| Formula | System | Method | Remark | ⟨ICOHP⟩ of O–Nb bonds, added O bound to 3 Nb [eV] | ⟨ICOBI⟩(O–Nb), added O, CN_Nb = 3 |
|---|---|---|---|---|---|
| initially bare Nb(110), after adsorbing 13.0 O per nm² | 0.92 nm² cell | r2SCAN+rVV10 | from a provisional projection | -4.33 | 0.57 |